Computed values

a-MoO3 (4.1 OH/nm², model of Mo native oxide) vs. a-SiO2 (4.1 OH/nm²), initial uptake of HfCl4 after the inhibitor acetic acid (100 Pa; a full layer wherever it stays), P_prec = 10 Pa / transition-state theory on rev-vdW-DF2//r2SCAN+rVV10 (no better than guessing on published processes) (remark: this method missed its lab check on sticking probabilities; first steps on ideal surfaces, not a film's selectivity; one patch of a glass that a learned potential made; the limits are for a further step that takes 1 s or no time; the slab has a lower form; this approach missed its lab check on selectivity; uptake on SiO2 may be too low; uptake on oxidised Mo is rough) / lower-bound log₁₀ uptake-rate ratio, oxidised Mo/SiO2, at 150 °C -0.9 / log10 of the oxidized-Mo/SiO2 uptake rate ratio, upper limit, at 150 °C 3.3